{"formula": "IrMgZr", "sg": "Pnma, no. 62", "xc": "r2SCAN meta-GGA", "formation energy [eV/atom]": -0.69}
{"formula": "Ga₆V₆Zr", "sg": "Immm, no. 71", "xc": "r2SCAN meta-GGA", "formation energy [eV/atom]": -0.30}